interstitial-site O at the 77° asymmetric boundary joining (9 -5 -4 -3) and (-3 8 -5 -7) grain surfaces in Ru (hcp), rank 2 among 116 sites, lowest MLIP energy first, solute density 1.09 nm⁻²; r²SCAN (remark: not checked against measurements); solute segregation energy with respect to the most stable solute site in bulk Ru (negative for attraction): -2.33 eV